O2 on Co(0001) at +8% strain, with oxygen at 1/2 ML by BEEF-vdW (Quantum ESPRESSO) → E_act (O2 diss.) 0.043 eV, dissociative adsorption energy of O2 -2.69 eV, φ of the starting surface before O2 is added 6.02 eV
O2 on Rh(111), bare by HSE06 (VASP) → E_act (O2 diss.) 0.0076 eV, dissociative adsorption energy of O2 -3.11 eV, φ of the starting surface before O2 is added 4.89 eV
O2/Pt(111) with 3/8 ML coadsorbed oxygen (beside the pair) by PET-MAD (a learned potential) → E_act (O2 diss.) 0.00 eV, dissociative adsorption energy of O2 -1.88 eV
O2 on Ru(0001) covered by a single atomic layer of Zn (no coadsorbates) by BEEF-vdW (Quantum ESPRESSO) → E_act (O2 diss.) 0.00 eV, dissociative adsorption energy of O2 -3.57 eV, φ of the starting surface before O2 is added 4.67 eV